r2SCAN run on GeSSe (space group P3m1, no. 156), two-dimensional (2D) nanosheet, 1 monolayer (remark: doubtful) finished: electron affinity = 5.5 eV